formula	symmetry	case	functional	remark	ionization energy [eV]
monoclinic potassium trivanadate (KV3O8)	P21/m	(001) face	r2SCAN+rVV10	-	6.46
tetragonal InBN2	I-42d	(110) face	r2SCAN	-	5.15
orthorhombic Y3NbO7	C2221	(101) face	r2SCAN	-	6.41
AgSbS2	Pnma	(100) surface	r2SCAN+rVV10	-	5.98
triclinic cupric chromate (CuCrO4)	P-1	(001) face	r2SCAN+U+rVV10	-	7.97
triclinic Zn2Ti3Ta2O13	P-1	(001) face	r2SCAN	-	6.60
Ir2Te3Se3	Pmn21	(100) surface	r2SCAN+rVV10	-	4.96
LiNO3	P4332	(110) surface	r2SCAN+rVV10	-	7.02
tetragonal CaSnTe2	P4/nmm	(001) face	r2SCAN+rVV10	-	4.30
monoclinic DyICl2	C2/m	(001) face	r2SCAN+rVV10	4f levels left out	7.36
monoclinic Si9O2N6	P21	(10-3) face	r2SCAN	-	5.08
monoclinic Ca8As2S5	P21/c	(10-1) face	r2SCAN	-	3.92
hexagonal Sr3GaN3	P63/m	(0001) face	r2SCAN+rVV10	-	3.59
rhombohedral cadmium carbodiimide (CdCN2)	R-3m	(01-12) face	r2SCAN	-	5.01
hexagonal LiSr2AsSe	P63/mmc	(11-28) face	r2SCAN+rVV10	-	3.77
orthorhombic LaScSe3	Pnma	(121) face	r2SCAN+rVV10	-	5.94
LiCaB9	C2/m	(310) surface	r2SCAN	-	3.38
tetragonal Cu2HfO4	I41/a	(110) face	r2SCAN+U	-	5.62
monoclinic Ba3GeI2	C2/m	(001) face	r2SCAN	-	3.44
Ra3GaN3	P4/mmm	(110) surface	r2SCAN	-	2.11
monoclinic MgZnGaS3Cl	P2/c	(100) face	r2SCAN	-	7.13
monoclinic ZnGa4GeSi3O15	P21/m	(001) face	r2SCAN	-	8.13
alumotantite (aluminum orthotantalate)	-	(001) face	r2SCAN	-	8.13
Ba2Sr3O(O2)4	C2/m	(101) surface	r2SCAN	-	4.55
cubic K3LaF6	Ia-3	(111) face	r2SCAN+rVV10	-	7.49
tetragonal Li4WO5	I4	(110) face	r2SCAN	-	5.87
CaThGe3O9	R-3	(0001) surface	r2SCAN	-	3.85
cubic BIT (Bi4Ti3O12)	I-43d	(110) face	r2SCAN	-	6.74
Zn3Ge5Re4O6N10	R3m	(11-20) surface	r2SCAN	-	5.75
Ca3Mg5F16	P21/c	(31-1) surface	r2SCAN+rVV10	-	8.42
cubic lithium gallium nitride (Li3GaN2)	Ia-3	(111) face	r2SCAN	-	3.23
Zr3N2F6	P-62m	(0001) surface	r2SCAN	-	7.19